Calculated properties

Calculations on Tl2MgSnTe4 [No. 121] with r2SCAN+rVV10 yield a shear modulus of 15 GPa and a Young's modulus of 37 GPa.
With hybrid DFT (HSE06), we obtain for K2NaInAs2 [No. 72] a magnetic moment of 0.00 μB/atom.
Calculations on MnNiRuSi [No. 216] with DFT (r2SCAN) yield a magnetic moment of 1.24 μB/atom.
Calculations on Co6NiRhH2 [Fm-3m] with DFT (r2SCAN) yield a density of 9.22 g/cm³, an energy above competing phases of 122 meV/atom, a cohesive energy of 4.21 eV/atom and a states at Fermi level of 0.97 per eV per atom.
Calculations on CoRuO4 [No. 65] with DFT (r2SCAN) yield a largest atomic moment of 0.36 μB, a magnetisation of 0.00 T, a size of the spin polarisation at Fermi level of 0.0 % and a lead of parallel spins over the best other order of -14 meV per magnetic atom.
With r2SCAN+rVV10, we obtain for CsBi2CdO6 [No. 3] (non-spin-polarized) a formation energy of -1.20 eV/atom.
Calculations on TlLuTeSe [No. 11] with r2SCAN+rVV10 yield a formation energy of -1.36 eV/atom.
With DFT-PBE, we obtain for EuIr3Si2 [Imma] a formation energy of -0.85 eV/atom.
With r2SCAN+rVV10, we obtain for CuVCl3 [No. 188] a magnetic moment of 0.00 μB/atom.
With vdW-DF-cx, we obtain for LiNbO3-type magnesium metastannate a magnetic moment of 0.00 μB/atom.
With DFT (r2SCAN), we obtain for NpCm2Si2 [No. 127] a volume of 24.4 Å³/atom.
With r2SCAN+rVV10, we obtain for PbAlF5 [No. 129] a formation energy of -3.24 eV/atom.